Cu<sub>2</sub>MoO<sub>5</sub> (space group C2/m) was studied in HSE06 hybrid DFT, where its calculated smallest direct gap equals 3.16 eV.
CuNiF<sub>8</sub> (space group P2/c) was studied in HSE06 hybrid DFT, where its calculated smallest direct gap equals 1.57 eV.
YCoTiI<sub>7</sub> (space group C2/m) was studied in r²SCAN+U+rVV10, where its calculated smallest direct gap equals 1.30 eV.
Within HSE06 hybrid DFT, Rb<sub>2</sub>W<sub>2</sub>O<sub>3</sub>(O<sub>2</sub>)<sub>4</sub>·3H<sub>2</sub>O (space group P-1) is found to have a calculated smallest direct gap of 4.85 eV.
Within r²SCAN+rVV10, Cr<sub>2</sub>Sn<sub>2</sub>S<sub>5</sub> (space group Pc) is found to have a calculated smallest direct gap of 0.58 eV.
Within HSE06 hybrid DFT, ScInO<sub>3</sub> (space group R-3) is found to have a calculated smallest direct gap of 5.09 eV.
chalcopyrite AIS was studied in HSE06 hybrid DFT, where its calculated smallest direct gap equals 1.47 eV. As measured, it has a band gap of 1.9 eV (chalcopyrite).
Sc<sub>4</sub>ZrO<sub>2</sub>N<sub>4</sub> (space group C2/m) was studied in HSE06 hybrid DFT, where its calculated smallest direct gap equals 2.29 eV.